| compound | space group | system | method | remark | result |
|---|---|---|---|---|---|
| AuCu3-type ThSn3 | Pm-3m | under biaxial strain of -3% in the (001) plane | DFT (PBEsol) | doubtful | D(E) averaged from about 0.2 eV below to about 0.2 eV above EF 0.670 states/eV per atom; mean magnitude of the group velocity on the Fermi surface 5.996 10⁵ m/s; E_strained − E_unstrained 11.80 meV per atom |
| PbMnTe2 | C2/m | - | DFT (LDA) | - | magnetic moment 0.00 Bohr magnetons per atom |
| MgZn4O5 | I-4m2 | -1.5% biaxial strain in the (100) plane | DFT (LDA) | - | average electron effective mass 0.17 m_e |
| HfGeSi2O8 | Pm | - | DFT (PBEsol) | - | calculated direct gap Eg,dir 1.900 eV |
| La2ScRuO6 | P4/mmm | under 1.5 GPa | DFT (PBEsol) | - | dilatation ΔV/V -0.766 % |
| BaSrMg4As4 | P-3m1 | - | DFT (PBE) | - | calculated direct gap Eg,dir 1.371 eV |
| wurtzite SiGe | - | - | HSEsol | - | calculated direct gap Eg,dir 1.069 eV |
| Ga2CS | R3m | - | DFT (PBEsol) | doubtful | ΔEf -0.07 eV atom⁻¹ |